DFT-r2SCAN predicts that the (110) surface plane of half-Heusler TiRhSb (F-43m) (4.3 Å slab) has a valence band maximum below the vacuum level of 4.39 eV.
r²SCAN+SOC gives the (100) surface plane of CsGaSe₂ (C2/c) (10.5 Å slab) a valence band maximum below the vacuum level of 4.97 eV.
HSEsol gives a two-dimensional crystal of NbReS₄ (P-1) (2-layer stack) a valence band maximum below the vacuum level of 6.14 eV.
DFT-PBEsol predicts that the (001) surface plane of Ca₂LaSbO₆ (P2₁/c) (8.2 Å slab) (remark: doubtful: the cells may differ in a second way, such as a distortion that only some of them made, so their differences needn't come from the stated change) has a valence band maximum below the vacuum level of 4.80 eV.
TASK predicts that a two-dimensional crystal of InTaOBr₄ (C2) (4-layer stack) has a valence band maximum below the vacuum level of 6.41 eV.
DFT-HSE06 gives the (010) surface plane of SnZnO₂ (Pm) (15.3 Å slab) a valence band maximum below the vacuum level of 4.66 eV.
DFT-r2SCAN gives the (100) surface plane of BaMgAsF (P4/nmm) (8.7 Å slab) a valence band maximum below the vacuum level of 3.77 eV.
HISS predicts that the (11-20) surface plane of TlCdInBr₆ (P312) (7.0 Å slab) has a valence band maximum below the vacuum level of 8.23 eV.